Computed values

GFN1-xTB (tight binding) predicts that wurtzite aluminium phosphide [No. 186] (pressure: 1 GPa) has a volume of 21.2 Å^3/atom.
PET-OMat-S (machine-learned potential) predicts that Cu3Ni2 [No. 12] has a volume of 11.3 Å^3/atom.